Calculated properties

compound  symmetry  case  theory  remark  result
In-Ga-Zn oxide (amorphous, 2:1:1 metal atomic ratio)  -  In atom (bonded to 5 O; 4.00 Å from the defect) at interstitial H (charge -1; as a hydroxyl; nearest metals In at 2.5 Å, Zn at 2.5 Å, In at 2.6 Å, In at 2.6 Å and Zn at 2.7 Å)  r²SCAN  not checked against measurements; a learned potential made the glass; metals trap two of the electrons, and in HSE06 such forms are almost never as stable as charge +1; without the cell's charged background, about 0.2 eV higher per unit of positive charge; with the core hole its sign may differ  initial-state In 1s binding-energy shift (relative to its element's mean in the defect-free film) 0.02 eV; initial-state In 1s binding-energy shift (relative to the same atom without the defect) -0.03 eV
the gas-phase dissociation Mo(NtBu)2Br → Mo(NtBu)Br + NtBu  -  -  B2GP-PLYP-D3(BJ)//ωB97X-D3(BJ)  not checked against measurements; spin-contaminated  bond dissociation energy at 0 K 4.91 eV
In-Ga-Zn oxide (amorphous, 2:2:1 metal atomic ratio)  -  O atom (bonded to 1 In, 1 Ga and 2 Zn; 3.72 Å from the defect) at interstitial H (charge +1; as a hydroxyl; nearest metals Ga at 2.4 Å, Zn at 2.5 Å, Ga at 2.5 Å, Ga at 2.8 Å and In at 2.9 Å)  r²SCAN  such values missed their lab check; a learned potential made the glass; includes a lasting rearrangement of the glass; the sign means little, as η is near 1  quadrupole coupling C_Q of ¹⁷O -1.45 MHz; field-gradient asymmetry η 0.90
an N dangling bond (backed by two Si) near the interface of Si3N4 on the polar faces of Al0.25Ga0.75N  -  3.3 Å into the amorphous Si3N4 from interface 1, the metal face, (0001), of Al0.25Ga0.75N against Si3N4, total charge 0, reaction: N• + H2 → N-H + H  LC-ωPBE + transition-state theory with a kT/h prefactor  one path at one site in one model; not checked against measurements  log10 of the zero-point-corrected forward rate per second (at 125 °C) 10.2; log10 of the zero-point-corrected forward rate per second (at 400 °C) 11.5; log10 of the zero-point-corrected reverse rate per second (at 125 °C) 1.0; log10 of the zero-point-corrected reverse rate per second (at 400 °C) 6.1
H-terminated Si(100)-(2×1) (one H per dimer atom)  -  etch step (*Si)2(*SiH)SiF + HF(g) + H2O(g) → (*Si)2SiF2 + *SiH2 + H2O(g) (HF breaking the Si-Si dimer bond, with H2O as the proton's relay; doped with P; P in place of a subsurface Si, two bonds from the site), simulation cell of 1.18 nm²  RPBE//r²SCAN+rVV10  not checked against measurements; a state is metallic, and so sensitive to the k-mesh; for very heavy doping, and the dopant's effect is uncertain by about 0.1 eV  reaction energy (from the separated reactants to the separated products) -0.80 eV; reaction energy (from the separated reactants to the adsorbed products, before desorption) -0.79 eV; desorption energy of the gaseous product -0.01 eV
substrate-free HfO₂ film 8 cation layers thick, cut parallel to the (001) plane of the monoclinic P21/c crystal  -  O → 2 F substitution, 2 per 26 Å² on each side  r²SCAN+rVV10  not checked against measurements  spacing between cation layers 1 and 2 (counted from the surface, mean of both faces) 2.627 Å; spacing between cation layers 2 and 3 (counted from the surface, mean of both faces) 2.589 Å; spacing between cation layers 3 and 4 (counted from the surface, mean of both faces) 2.590 Å; spacing between cation layers 4 and 5 (counted from the surface, mean of both faces) 2.590 Å
a free-standing (100) film of 6 cation layers cut from antipolar orthorhombic (Pbca) ZrO2  -  indexed on a 10.1 × 5.3 × 5.1 Å cell, bare  one-shot HSE06 on r²SCAN+rVV10 orbitals and geometries  this method missed its lab check; the k-mesh can miss a band edge  ionisation energy (from the bulk band edge, mean of both faces) 8.52 eV
two-atom system of uncharged P and Ru in free space  -  zero of energy at infinitely separated atoms, lowest electronic state obtained  scalar-relativistic CCSD(T)  not checked against measurements  interaction energy (0.2 Å apart) 11801.2 eV; interaction energy (0.25 Å apart) 7229.2 eV; interaction energy (0.3 Å apart) 4756.1 eV; interaction energy (0.35 Å apart) 3316.4 eV; interaction energy (0.4 Å apart) 2353.1 eV; interaction energy (0.45 Å apart) 1677.5 eV
HfO₂ (polar orthorhombic Pca2₁) doped with Mn on 6.25% of the cation sublattice and charge-balanced by vacancies on 3.12% of O sites  -  0 GPa, one Hf₃₀Mn₂O₆₂ quasirandom supercell, spatially uniform +P to −P switching, cross-plane oxygen motion through Pbcm  GGA-PBEsol  not checked against measurements  switching barrier 149.7 meV per formula unit; energy of the reversed state relative to the start, with the dopants left in place 0.1 meV per formula unit; spontaneous polarization (half the charge switched along c) 65.1 μC/cm²
In-Zn-O in the amorphous phase (In:Zn at. ratio 2:1)  -  O atom (bonded to 2 In and 2 Zn; 3.09 Å from the defect) at an O vacancy holding two H (charge +2; as one H on metal and a hydroxyl; the missing O was bonded to 2 In and 2 Zn; nearest metals In at 2.0 Å, Zn at 2.1 Å, In at 2.7 Å, Zn at 3.3 Å and Zn at 3.4 Å)  r²SCAN  not checked against measurements; a learned potential made the glass; without the cell's charged background, about 0.2 eV higher per unit of positive charge; with the core hole its sign may differ  initial-state O 1s binding-energy shift (relative to its element's mean in the defect-free film) 0.18 eV; initial-state O 1s binding-energy shift (relative to the same atom without the defect) -0.09 eV
H-transfer step from adsorbed BHF to the Mo(110) surface, BHF* → BF* + H*  -  -  rev-vdW-DF2  not checked against measurements  reaction energy (each species adsorbed separately) -0.26 eV
two-atom system of uncharged Li and Lu in free space  -  zero of energy at infinitely separated atoms, lowest electronic state obtained  scalar-relativistic Hartree-Fock  not checked against measurements  interaction energy (1.5 Å apart) 5.577 eV; interaction energy (1.6 Å apart) 4.080 eV; interaction energy (1.8 Å apart) 2.212 eV; interaction energy (2 Å apart) 1.118 eV; interaction energy (2.2 Å apart) 0.453 eV; interaction energy (2.4 Å apart) 0.086 eV
Hf₀.₅Zr₀.₅O₂ with the monoclinic P21/c structure, Yb acceptors on 18.8% of the cation sublattice, O-site vacancies (4.69%) providing charge compensation  -  fully relaxed, single Hf₁₃Zr₁₃Yb₆O₆₁ SQS  r²SCAN+rVV10  the monoclinic phase is strongly distorted  effective coordination number of O 3.4; mean bond length of O 2.141 Å
Σ7 (321)[-111] symmetric tilt grain boundary in bcc W  -  60-site bicrystal supercell, smallest width 5.5 Å, 13 Å between boundaries, stretched along the boundary normal at 0 K with lateral dimensions fixed, 450 eV energy cutoff  r²SCAN  not checked against measurements; usually a few % past an instability  ideal tensile strength (the highest normal stress) 33.0 GPa
Pt₂Si  #139  migration of a lattice Si atom into a neighboring V_Si site, d = 3.95 Å, Δ(x, y, z) = (-1, 0, 0) in fractional coordinates  r²SCAN  not checked against measurements; the jump passes through an intermediate minimum  energy barrier 3.03 eV
In-Ga-Zn oxide (amorphous, 1:3:2 metal atomic ratio)  -  O atom (bonded to 2 Ga and 1 Zn; 3.88 Å from the defect) at interstitial H (charge +1; as a hydroxyl; nearest metals Ga at 2.3 Å, Zn at 2.4 Å, Zn at 2.7 Å, Zn at 2.7 Å and Ga at 3.2 Å)  r²SCAN  not checked against measurements; a learned potential made the glass; without the cell's charged background, about 0.2 eV higher per unit of positive charge; with the core hole its sign may differ  initial-state O 1s binding-energy shift (relative to its element's mean in the defect-free film) 0.10 eV; initial-state O 1s binding-energy shift (relative to the same atom without the defect) 0.36 eV